{"compound": "Na5Cu2Ni3O10", "space_group": "C2/m", "method": "r2SCAN+U", "density [g/cm³]": 4.63}
{"compound": "ScZrS2", "space_group": "P6_3/mmc, No. 194", "system": "no spin", "method": "DFT (r2SCAN)", "formation energy [eV per atom]": -1.92}
{"compound": "Tl2HfI6", "space_group": "Fm-3m, No. 225", "method": "DFT-PBE", "theoretical least direct gap [eV]": 1.93}
{"compound": "Mn3Si2Te6", "space_group": "P-31c", "method": "DFT (r2SCAN)", "theoretical band gap [eV]": 0.71}
{"compound": "BeSiO3", "space_group": "Cc, No. 9", "method": "hybrid DFT (HSE06)", "theoretical band gap [eV]": 7.50}
{"compound": "AgBiS2", "space_group": "Fd-3m", "method": "hybrid DFT (HSE06)", "net magnetic moment [μB per atom]": 0.00}
{"compound": "K2LaIO6", "space_group": "P-31c, No. 163", "method": "hybrid DFT (HSE06)", "theoretical band gap [eV]": 3.97}
{"compound": "HgZr5Se4", "space_group": "R3m, No. 160", "method": "hybrid DFT (HSE06)", "theoretical band gap [eV]": 0.00}
{"compound": "PbBiTe2Br", "space_group": "Pnma, No. 62", "method": "hybrid DFT (HSE06)", "theoretical band gap [eV]": 1.15}
{"compound": "YOBr", "space_group": "R-3m, No. 166", "method": "G₀W₀@r2SCAN", "theoretical excess of the least direct gap over the band gap by G0W0, before the exciton [eV]": 0.26}
{"compound": "LiLuOF2", "space_group": "P2_1/c, No. 14", "method": "DFT-PBEsol", "density [g/cm³]": 6.77}
{"compound": "SrBeScF7", "space_group": "P21/m", "method": "DD-r2SCANH with spin-orbit coupling", "excess of the least direct gap over the band gap by DD-r2SCANH [eV]": 0.13}
{"compound": "CaMg3Te4", "space_group": "Pmn2_1, No. 31", "method": "HSEsol", "net magnetic moment [μB per atom]": 0.00}
{"compound": "CaSc2Ge2", "space_group": "I4/mmm", "method": "DFT (r2SCAN)", "volume [Å³ per atom]": 23.6}
{"compound": "Cr3O4", "space_group": "I4_1/amd, No. 141", "method": "r2SCAN+U", "formation energy [eV per atom]": -2.18, "measured": "Cr3O4 (phase not stated): formation enthalpy -2.0987 eV/atom (298 K)"}
{"compound": "PbCdOCl2", "space_group": "P2_1/m, No. 11", "method": "DFT (r2SCAN)", "density [g/cm³]": 5.46, "energy above competing phases [meV/atom]": 2, "cohesive energy [eV/atom]": 3.25}
{"compound": "TiVP", "space_group": "Pnma, No. 62", "method": "DFT (r2SCAN)", "net magnetic moment [μB per atom]": 0.00}
{"compound": "CsBi2F7", "space_group": "P-3m1", "method": "r2SCAN+rVV10", "net magnetic moment [μB per atom]": 0.00}
{"compound": "NiCuSi", "space_group": "P-62m, No. 189", "method": "DFT (r2SCAN)", "bulk modulus [GPa]": 176}
{"compound": "ZnAl3TiN5", "space_group": "P3m1, No. 156", "method": "hybrid DFT (HSE06)", "volume [Å³ per atom]": 10.4}
{"compound": "P2NCl7", "space_group": "R-3, No. 148", "method": "r2SCAN+D4", "density [g/cm³]": 2.07}
{"compound": "CsSrBi", "space_group": "P4/nmm, No. 129", "method": "DFT (r2SCAN)", "density [g/cm³]": 4.70, "energy above competing phases [meV/atom]": -71, "cohesive energy [eV/atom]": 2.50}
{"compound": "NaCl-type LaTe", "method": "vdW-DF3-opt2", "formation energy [eV per atom]": -1.61, "measured": "formation enthalpy -279.2 kJ/mol, or -1.447 eV/atom (298 K, Knudsen effusion mass spectrometry)"}
{"compound": "AcMnGe", "space_group": "P63/mmc", "method": "DFT (r2SCAN)", "formation energy [eV per atom]": -0.55}